First-principles data

1. wurtzite indium monoarsenide, (11-20) facet, thickness t = 4.3 Å: DFT-LDA surface energy 0.54 J/m^2 [measured: InAs (F-43m): surface energy = 0.43 J/m² (single crystal, (110) face, indentation)]
2. In₂AlP₃ [Imm2, orthorhombic]: DFT (PBEsol) calculated direct gap Eg,dir 1.303 eV
3. KO₃Br [R3m, rhombohedral], Brᵢ⁰, 45-site supercell: vdW-DF-cx total spin magnetic moment of the cell 1 Bohr magnetons, largest on-site spin moment 0.547 Bohr magnetons
4. BiSb₃Se₂Te₄, Ti_Sb (site 2 of 3) in a sheet, 1/6 substitution: SCAN (remark: doubtful) EA 4.53 eV
5. In₃P₂Sb [Imm2, orthorhombic], (010) facet, thickness t = 12.9 Å: r2SCAN meta-GGA average nearest-neighbor distance 2.592 Å, height difference between the highest and lowest nuclei in the film 11.30 Å, minimum interatomic distance 2.542 Å
6. RuGe [Pm-3m, cubic], (110) facet, thickness t = 17.2 Å: DFT (PBE) work function φ 4.77 eV
7. PtAu [P4/mmm]: r2SCAN meta-GGA mixing energy relative to Pt and Au in the Fm-3m structure 79.52 meV/atom
8. FeNi₄ [C2/m, monoclinic]: DFT (PBE) net magnetization 1.02 μB per atom [measured: Ni0.8Fe0.2 (alloy, Fm-3m): saturation moment per atom = 1 μB]